## cubic vanadium carbide, (001) surface, 12.3 Å thick film
AM05 results
work function: 4.21 eV
experimental value: VC (Fm-3m): work function 3.85 eV (298 K)

## HfCo, (110) slab, with a thickness of about 9 Å
GGA-PBEsol results
work function: 4.03 eV